Calculated properties

* (2×2)-O/Ru(0001) (0.25 ML, hcp hollow), Ti atom (bonded to 4 Br, and to O and 2 Ru of the surface) of intact adsorbed TiBr4, adsorption density 0.99 nm⁻²: r2SCAN on r2SCAN+rVV10 geometries (remark: partly dissociated, with a bond stretched by over 18%; at best metastable, as a reacted form is lower; a bond of the surface opens) initial-state Bader charge of Ti (no core hole) 1.82 e, Bader charge on Ti in the core-hole state, including the charge of the hole 1.45 e, adsorbate's uptake of Bader electrons in response to core ionisation (overstates the charge transfer) 1.20
* 2H-molybdenum disulfide (No. 194), Ti–Cl complex (Ti_Mo–Cl_S), 2H polytype, at the measured lattice, charge -1, atom: Ti with 5 S at 2.39 to 2.40 Å and 1 Cl at 2.47 Å, part of the defect: DFT-r2SCAN ground-state partial charge on titanium from Bader analysis 1.60 e
* baddeleyite (zirconia), Ti–Ca complex (Ti_Zr–Ca_Zr), charge -2, atom: Ti with 7 O at 1.79 to 2.66 Å, part of the defect: DFT-r2SCAN ground-state partial charge on titanium from Bader analysis 2.29 e
* dinickel silicide (No. 62), Tiᵢ diffusion, c > a > b: DFT-r2SCAN QB(Ti, TS) from Bader charge analysis 1.33 e, m_Ti at the TS 0 Bohr magnetons, relaxation volume ΔV_rel at the transition state 26.2 Å3, minimum Ti-Ni distance at the transition state 2.17 Å, minimum Ti-Si distance at the transition state 2.34 Å
* added Ti atom in a-SiO₂, charge state +1, averaged over the lowest-energy site in each cell: DFT-r2SCAN (remark: a learned potential made the glass) Bader charge of Ti 1.93 e, M_tot 1 Bohr magnetons
* clean (100)-oriented TiN surface, surface Ti atom (bonded to 5 N, and to Cl of the adsorbate; level with the adsorbate-free surface's top heavy atom; one of 4 alike) beside intact adsorbed SnCl4, adsorption density 0.86 nm⁻²: r2SCAN on r2SCAN+rVV10 geometries initial-state Bader charge of Ti (no core hole) 1.88 e, Bader charge on Ti in the core-hole state, including the charge of the hole 1.50 e
* an extra Ti atom in organosilicate glass (SiCOH) with one methyl group to each Si, charge 0, mean over cells: DFT-r2SCAN (remark: the glass is a bond-switching model) Bader charge of Ti in the initial-state minimum before the hop 1.87 e, initial-state total magnetic moment for migration 0.7 Bohr magnetons, closest-atom distance from Ti at the starting site for migration 1.79 Å, E_strain(IS) of the amorphous host, migration 11.75 eV
* iridium oxide (No. 136), Tiᵢ diffusion: DFT-r2SCAN (remark: a structure wasn't relaxed in its final electronic state) QB(Ti, TS) from Bader charge analysis 1.93 e, m_Ti at the TS 0 Bohr magnetons, relaxation volume ΔV_rel at the transition state 13.7 Å3, minimum Ti-O distance at the transition state 1.93 Å
* molybdenum phosphide (No. 187), Ti diffusion by exchange with a vacancy, on the Mo sublattice, in a pair with one Mo vacancy: DFT-r2SCAN (remark: a structure wasn't relaxed in its final electronic state) QB(Ti, TS) from Bader charge analysis 1.43 e, m_Ti at the TS 0 Bohr magnetons, relaxation volume ΔV_rel at the transition state 5.9 Å3, minimum Ti-P distance at the transition state 2.45 Å
* adsorbate-free Ti(0001), surface Ti atom (bonded to 9 Ti, and to Cl of the adsorbate; level with the adsorbate-free surface's top heavy atom; one of 5 alike) beside the adsorbed product of the step WCl5 → WCl4* + Cl*, adsorption density 0.84 nm⁻²: r2SCAN on r2SCAN+rVV10 geometries (remark: the product may have lower forms) initial-state Bader charge of Ti (no core hole) 0.25 e, Bader charge on Ti in the core-hole state, including the charge of the hole -0.40 e, max–min spread in initial-state Ti 2p3/2 chemical shifts among like atoms 0.17 eV
* one extra Ti atom in 7% F fluorosilicate glass (SiOF), charge state +2, averaged over the lowest-energy site in each cell: DFT-r2SCAN (remark: the glass is a bond-switching model) Bader charge of Ti 1.64 e, M_tot 2 Bohr magnetons
* 4H-silicon carbide, Ti–F complex (Ti_Si–F_C), 4H polytype, charge +3, on the C site with 4 Si at 1.88 to 1.90 Å and the Si site with 4 C at 1.88 to 1.89 Å, atom: Ti with 3 C at 1.96 to 2.00 Å and 1 F at 2.02 Å, part of the defect: DFT-r2SCAN ground-state partial charge on titanium from Bader analysis 1.79 e